DFT results

Al8Ag8CaSr3 (I4mm) by BEEF-vdW (remark: doubtful: it includes the strain energy of another functional's geometry) -> E_mix (ref. SrAg2Al2 and CaAg2Al2, both P4/nmm) 0.453 meV per atom